Computed values

PBEsol ΔSCF on r2SCAN+rVV10 geometries predicts that a Cl atom (bonded to Si, and to Al of the surface) of intact adsorbed SiHCl3 on a-Al<sub>2</sub>O<sub>3</sub> (7.2 F/nm²) (at a coverage of 0.90/nm²) (remark: not checked against measurements; one small patch, and a learned potential made the glass; the surface is metastable, as it has a lower form; at best metastable, as a reacted form is lower) has a ΔBE(Cl 2p3/2) vs. Cl bonded to Si in SiHCl<sub>3</sub>(g) of 0.34 eV.
r2SCAN ΔSCF on HSE06 geometries gives a Si atom (bonded to 1 N at 1.74 Å and 3 Si at 2.34 to 2.51 Å; bonded to the added N; 1.1 Å into the Si from the interface) at an O vacancy with added NH (charge 0; 0.2 Å into the amorphous Si4O5N2 from the interface) in a stack of Si<sub>4</sub>O<sub>5</sub>N<sub>2</sub> film on the Si(001) substrate (remark: atoms' shifts narrowly missed their lab check; one small model of the interface; the frozen core made Si's shifts 12% too large in test molecules) a Si 2p core-level shift (CLS) referenced to the same atom in the defect-free cell of -0.42 eV.
RPBE on r2SCAN geometries gives the recoil ejection of AlBr2 from the surface of Br-modified Al(111) (4.8 Br nm⁻² added to the bare surface) (Al at z<sub>top</sub> − 0.98 Å (z<sub>top</sub> = highest atom), AlBr<sub>2</sub> kicked as one unit along the outward normal, bonded to the surface via 1 Al-Al and 1 Al-Br, A = 0.83 nm², T = 0 K) (remark: the same calculation in r2SCAN missed its lab check on differences between elements' cohesive energies) an unrelaxed binding energy of AlBr<sub>2</sub> (cost of removal as a neutral unit, all atoms fixed) of 1.85 eV.
PBEsol on r2SCAN+rVV10 geometries gives an isolated slab with 6 metal-atom layers built from bulk P42/nmc Hf<sub>0.5</sub>Zr<sub>0.5</sub>O<sub>2</sub> in the (101) orientation (indexed on a 3.6 × 3.6 × 5.2 Å cell, Hf and Zr in alternate planes, with 2 H2O taken up on each face, doped with 1 Sr for Hf and 1 O vacancy per 45 Å² cell, dopants in the second cation layer at the face with the higher vacuum level before doping) (remark: not checked against measurements; includes a lasting rearrangement of the host; sensitive to the arrangement of H) a ΔE<sub>vac</sub>(doped) − ΔE<sub>vac</sub>(undoped), both taken as the originally higher-E<sub>vac</sub> face minus the originally lower one of -1.39 eV.
r2SCAN with HSE06 band edges gives Zn in an interstitial position in ordered Ga<sub>0.875</sub>Al<sub>0.125</sub>As in F-43m, #216 (alloy with ordered site occupancies) (remark: a further charge may be stable; a lower state may be missing) a q<sub>max</sub> (stable charge states) of 2 e and a lower limit of the stable charge states of 0.00 e.
hybrid DFT (HSE06) predicts that V_Si near the interface of HfO<sub>2</sub>/SiO<sub>2</sub> on Si(110) (in Si, 2.8 Å from interface 1 (upper Si(110) face in contact with SiO<sub>2</sub>), site coordinated by 4 Si) (remark: one site in one model) has a net spin magnetic moment in charge state 0 of 0.00 Bohr magnetons and a shortest Si–Si internuclear distance across the vacancy with defect charge q = 0 of 2.45 angstrom.
DFT (r2SCAN) gives Mo substituting for Ru at the coincidence interface of RuAl(110) with Ta-terminated WC-type TaN(0001) (most stable site, one solute atom per 1.51 nm², matched at 6:10 surface cells, rotated by 24.7°, TaN strained by 1.6% and -0.5%) (remark: an idealized interface, with no sites tried inside the TaN) a smallest Mo-Al spacing around the Mo solute of 2.64 angstrom, a smallest Mo-Ta spacing around the Mo solute of 2.66 angstrom, a smallest Mo-Ru spacing around the Mo solute of 2.72 angstrom, a Bader charge on the Mo solute atom of -0.52 e and a Voronoi volume of the Mo solute of 15.3 Å³.
r2SCAN+rVV10 predicts that the reaction B-N + H2S → B-SH + H-N of one molecule with one B-N bond in sp²-bonded amorphous BN (single reaction site picked for a low TS: breaking bond 1.41 Å, first shell of attacked B 3 N, first shell of leaving N 3 B, angles to the bond at leaving atom 112° and 123°) (remark: the glass is a bond-switching model; other bonds change too; the attacked bond doesn't fully break) has a ZPVE contribution to the reaction energy ΔE<sub>r</sub> (w.r.t. the gas-phase reactant and guest-free glass) of 0.20 eV.
rev-vdW-DF2 gives a single tin adatom on the fluorine-terminated (111) surface of silicon (one fluorine atom per top-layer atom) (remark: the same calculation in r2SCAN+rVV10 missed its lab check on metal adatoms; a lower site may have been missed; the adatom is metastable, as it's lower once it enters or rearranges the surface; an idealized termination) an energy of adsorption from the free atom (negative for stable adsorption) of -1.034 eV.
ωB97X-D3(BJ) gives the silyl-transfer reaction HfCl<sub>4</sub> + Si<sub>2</sub>Cl<sub>6</sub> → Hf(SiCl<sub>3</sub>)Cl<sub>3</sub> + SiCl<sub>4</sub> in the gas phase (remark: an atom bridges the metal and another atom in the product) a Hf-Si distance (new bond, first product) of 2.65 angstrom, a Hf-Si Mayer BO (bond formed, product 1) of 0.76 and a Hirshfeld charge q(Hf) in the first product of 0.53 e.
detailed balance with unit sticking on optB88-vdW//rev-vdW-DF2 gives adsorbed Mo(PF<sub>3</sub>)<sub>6</sub> on the Mo–Si-terminated t-MoSi<sub>2</sub>(110) surface (t = tetragonal) (remark: the same calculation in rev-vdW-DF2 missed its lab check on binding energies) a log10 k<sub>des</sub> (s⁻¹) at 200 °C of 9.9, a log10 k<sub>des</sub> (s⁻¹) at 300 °C of 11.1 and a log10 k<sub>des</sub> (s⁻¹) at 400 °C of 12.0.
rev-vdW-DF2//r2SCAN+rVV10 predicts that Ge(111), with one H on each top Ge atom, after adsorbing 21.7 O per nm² (1.25 nm² cell) (remark: a rebuilt layer, which a real surface needn't reach; r2SCAN+rVV10 missed its lab check on level shifts) has an E<sub>vac</sub>(modified) − E<sub>vac</sub>(unmodified), each relative to the potential deep in the slab of 1.44 eV.
DFT (r2SCAN) gives a Ga atom (bonded to 5 O; 3.59 Å from the defect) at an O vacancy holding one H (charge +1; as H on metal; the missing O was bonded to 3 Ga; nearest metals Ga at 1.9 Å, Ga at 2.2 Å, Ga at 2.5 Å, Ga at 3.4 Å and Ga at 3.4 Å) in amorphous In-Ga oxide (In:Ga = 1:5) (remark: such values missed their lab check; a learned potential made the glass; includes a lasting rearrangement of the glass) a ⁷¹Ga quadrupolar coupling constant C_Q of -14.3 MHz and an asymmetry parameter η of the electric field gradient tensor of 0.54.
optB88-vdW//rev-vdW-DF2 predicts that single I atom adsorbed on Ru(0001) with 1.3 preadsorbed hexafluoroacetylacetonate ligands per nm² (1.59 nm² cell, hfac: hexafluoroacetylacetonate) (remark: the same calculation in rev-vdW-DF2 missed its lab check on clean surfaces) has an adsorption energy ΔE<sub>ads</sub> (exothermic negative) of -3.66 eV.
r2SCAN+rVV10 predicts that La at the Al position in ordered AlSb<sub>0.5</sub>As<sub>0.5</sub> in P-4m2, #115 (alloy with ordered site occupancies) (remark: this charge state isn't settled) has a nearest-neighbor La-As distance (charge state +1) of 2.83 angstrom and a lanthanum displacement from the lattice site in the +1 charge state of 1.08 angstrom.
G0W0@ωB97X-D3(BJ)//ωB97X-D3(BJ) gives gaseous Ga(SH)3 (name: tris(sulfanyl)gallium) an E<sub>B</sub> of occupied level 1 (numbered from the HOMO, degenerate levels grouped) of 10.0 eV.
G0W0@ωB97X-D3(BJ)//ωB97X-D3(BJ) predicts that gaseous TiF2(OH)2 (name: difluorodihydroxotitanium) (remark: not checked against measurements) has an E<sub>B</sub> of occupied level 7 (numbered from the HOMO, degenerate levels grouped) of 17.7 eV, an E<sub>B</sub> of occupied level 8 (numbered from the HOMO, degenerate levels grouped) of 31.2 eV and an E<sub>B</sub> of occupied level 9 (numbered from the HOMO, degenerate levels grouped) of 35.7 eV.
r2SCAN+rVV10 predicts that the band of the Al-O stretch of O bonded to Al, In and Zn (mixed with the skeletal bend at Al bonded to Cl and three O; Zn-O stretch of O bonded to Al, In and Zn; the lower in wavenumber of 2 such; one mode per cell) at the reacting site after the step O-H* + O-AlCl2* → (O)2AlCl* + HCl (earlier: AlCl3 monomer binds at O-H and loses Cl as HCl) on amorphous InGaZnO<sub>4</sub> surface with 6.9 OH groups per nm² (cell area 1.2 nm²) (remark: such values missed their lab check in r2SCAN+rVV10; one small patch, and a learned potential made the glass; other bonds also changed, which the equation doesn't show; the product may have lower forms) has a harmonic frequency of 601 1/cm.
HSE06 on r2SCAN geometries gives anatase TiO<sub>2</sub> (I41/amd) with Ta/(Ta+Ti) = 6.25% (1.8×10²¹ cm⁻³) (periodic dopants in charge state q = 0, undoped lattice parameters from r2SCAN, w/o SOC) (remark: this method missed its lab check) a computed carrier-induced bandgap shift at matched electron density (undoped host, uniform neutralising background) of -0.060 eV, a m*<sub>e</sub>,opt of the undoped host at matched carrier density with jellium compensation of 0.952 mₑ and a bare plasma energy of the jellium-doped host at the same electron density of 1.63 eV.
RPBE + harmonic transition-state theory on rescaled rev-vdW-DF2 geometries and vibrations predicts that outward diffusion of B at the Si/Ti-terminated C54-TiSi2(131) surface (axes a < b < c, 1.4 B atoms/nm², from its most stable site up to 2.15 Å deep to that on the surface) (remark: not checked against measurements; the saddle leads to a state with a displaced host atom) has a common logarithm of the first-order rate constant (s⁻¹) at 200 °C of 5.3, a common logarithm of the first-order rate constant (s⁻¹) at 300 °C of 6.6 and a common logarithm of the first-order rate constant (s⁻¹) at 400 °C of 7.6.
DD-PBE0 on HSE06 geometries predicts that a complex of Nb at the Hf position and Sn at the Hf position in monoclinic HfO<sub>2</sub> in P2<sub>1</sub>/c, #14 (charge -2, spin 1/2, about C1 symmetry, nucleus: Nb with 7 O at 1.95 to 2.28 Å, part of the defect and with the most spin) (remark: not checked against measurements) has a C<sub>Q</sub>(⁹³Nb) of -107 MHz.
r2SCAN+rVV10 gives Si dangling bond back-bonded to two Si and one O near the HfO<sub>2</sub>/Si(001) interface (0.4 Å into the Si from interface 1, the upper (001) face of Si against HfO2, total charge 0, reaction: Si-H + H2O → Si-OH + H2) (remark: one path at one site in one model; more than one step, with one saddle converged; the reactants have a lower arrangement; the start differs between HSE06 and r2SCAN; not checked against measurements) a barrier for the forward reaction of 0.97 eV.
DFT (r2SCAN) predicts that Ge substituting for In at the In core of a 90° Shockley partial in indium phosphide (InP) in F-43m, #216 (Burgers vector 1/6⟨112⟩, line along ⟨110⟩, glide plane (111), core structure: glide set, with the double-period reconstruction, one defect per 16.7 Å of line) has a nearest-neighbour distance of Ge in the bulk, charge state +1 of 2.38 angstrom and a Löwdin charge of Ge in the bulk, charge state +1 of 0.35 e.
HISS gives C at the Si position in beta-Si<sub>3</sub>N<sub>4</sub> (N↑ − N↓ equivalent to 1 μB at q = -3 and 0 μB at q = -4) (remark: one charge is never the lowest (negative U); it has rearranged away from the named sites; the same atoms are lower as another defect; an unsure charge correction; such values missed their lab check) a FWHM at 0 K of the luminescence from hole capture by a centre of charge -4 of 0.65 eV.